Simulation summary

A random alloy of CuAl<sub>0.25</sub>B<sub>0.75</sub>Se<sub>2</sub> (I-42d, tetragonal) was studied in DFT (r2SCAN), where its mean separation between nearest-neighbor aluminum and selenium atoms equals 2.37 Å and its mean separation between nearest-neighbor boron and selenium atoms equals 2.10 Å.